{"formula": "Al2AsPS4Se4", "sg": "P-4", "case": "2 + 2 superlattice", "xc": "PET-MAD-S 1.6+D3(BJ) (machine-learned potential)", "B0 [GPa]": 18}